According to r2SCAN+rVV10, Sn5TeSe5 (space group C2/m) has a ΔEf of -0.35 eV/atom.

According to r2SCAN+rVV10, CsKCd2Sb2 (space group P-3m1) has a ΔEf of -0.51 eV/atom.

According to r2SCAN, Na₂CaPuO₄ (space group P2/m) has a ΔEf of -2.75 eV/atom.

At the r2SCAN level, CaZr₂Zn₆ (space group P6/mmm) shows a ΔEf of -0.30 eV/atom.

According to r2SCAN, BaZnBe₂F₈ (space group C2/m) has a ΔEf of -3.46 eV/atom.

According to r2SCAN, Tl₂U₃O₈(TeO₃)₂ (space group P1̄) has a ΔEf of -2.35 eV/atom.

According to r2SCAN, V₄GeC₂As (space group P6̄m2) has a ΔEf of -0.57 eV/atom.

According to r2SCAN+rVV10, Ba14Sn3As12 (space group R3) has a ΔEf of -1.26 eV/atom.

According to r2SCAN, Cu₂InVSe₄ (space group Ama2) has a ΔEf of -0.54 eV/atom.

At the r2SCAN level, Cr3CN (space group Cmcm) shows a ΔEf of -0.22 eV/atom.

At the r2SCAN level, Li6B4O9 (space group P21/c) shows a ΔEf of -2.50 eV/atom.

According to r2SCAN, DyRhIn₅ (space group P4/mmm) has a ΔEf of -0.55 eV/atom.